## monoclinic gallium oxide, oxygen-site bromine, O site, CN = 3 (Ga), d_avg = 1.91 Å, M = 0 μB (q = +3), 1 μB (q = +2)
DD-r2SCAN results
remark: one charge is never the lowest (negative U); such values missed their lab check
vertical emission energy for recombination of a conduction band electron with the defect in charge state +3: 1.57 eV

## gaseous CH3N(CH3)Si(N(CH3)2)(PH2)N(CH3)CH3
ωB97X-D3(BJ) results
electric dipole magnitude: 1.76 D

## amorphous In-Ga-Zn oxide (In:Ga:Zn = 3:1:1), O atom (bonded to 3 In and 1 Zn; 3.19 Å from the defect) at interstitial H (charge +1; as a hydroxyl; nearest metals Zn at 2.3 Å, In at 2.6 Å, In at 2.6 Å, In at 2.6 Å and In at 3.0 Å)
r2SCAN results
remark: such values missed their lab check; a learned potential made the glass; the structure isn't a minimum in HSE06; includes a lasting rearrangement of the glass
oxygen-17 quadrupolar coupling C_Q: 2.40 MHz
ηQ: 0.47

## initially bare W(110), after adsorbing 10.6 Br per nm², reaction Br(g) → Br(surface), 0.85 nm² cell
rev-vdW-DF2//r2SCAN+rVV10 results
remark: r2SCAN+rVV10 missed its lab check
mean energy of reaction for building up this coverage from zero: -3.19 eV